| formula | symmetry | functional | remark | energy relative to the composition-weighted average of Ca3SiO and Ca3GeO in their Imma forms [meV atom⁻¹] |
|---|---|---|---|---|
| ordered Ca3Si0.5Ge0.5O | #44 | HSEsol | doubtful: it includes the strain energy of another functional's geometry | -0.231 |